With r²SCAN, we obtain for F at the Σ3 (112)[1-10] symmetric tilt grain boundary in bcc W (substituting for W 0.7 Å from the boundary plane, one solute atom per 0.74 nm²) (remark: this method missed its lab check) a segregation energy ΔE_seg from a bulk W substitutional site (negative if bound) of -1.15 eV.